DFT results

r²SCAN ΔSCF on r²SCAN+rVV10 geometries predicts that an O atom (in C5H10O2; bonded to H and C) of reacted tBuCOOH (turned into C6H13O2 (with CH3 from the slab, on Si)) on a-SiO2 (4.1 Si-CH3/nm²) (surface coverage 0.69 nm⁻²) (remark: not checked against measurements; one small patch, and a learned potential made the glass; other products may be lower) has a core-level O 1s binding-energy shift (relative to O bonded to H and C in gaseous tBuCOOH) of -1.99 eV, an initial-state part of the O 1s shift (relative to O bonded to H and C in gaseous tBuCOOH) of -1.01 eV and a final-state (screening) part of the O 1s shift (relative to O bonded to H and C in gaseous tBuCOOH) of -0.98 eV.
DFT (r2SCAN) gives Fe_i diffusion in 4H-SiC (path: the lowest for long-range travel within one plane, charge 0) (remark: a rival form or path lies close; the supercell may bias an open shell's anisotropy; a doubtful electronic state; it may have changed its form; not checked against measurements) an Em at -2% biaxial (001) in-plane strain of 1.962 eV.
PBEsol on HSE06 geometries gives the aluminum–nitrogen complex (Al_Zn–N_O) in InGaZnO4 in P2/m, No. 10 (Ga and Zn ordered in rows, charge +1, spin 1/2, on the O site with 2 Ga and 2 Zn at a mean 2.03 Å, about Cs symmetry, nucleus: O with 2 Ga at 1.89 to 2.17 Å and 2 Zn at 1.96 to 1.99 Å, 2.81 Å from the atom with the most spin, mean of 2 alike) an isotropic ¹⁷O hyperfine constant A_iso of -8.48 MHz, an anisotropic ¹⁷O hyperfine coupling constant b (A∥ = a + 2b) of -6.30 MHz and a Voronoi spin population of the atom of 0.036 electrons.
HSE06 on r²SCAN geometries gives an In atom (bonded to 5 O at 2.08 to 2.24 Å) in In2O3 in the amorphous state (quenched sample no. 2, free of defects) (remark: such values missed their lab check, which had only other elements; a learned potential made the glass) a ¹¹⁵In nuclear quadrupole coupling constant (C_Q) of 388 MHz.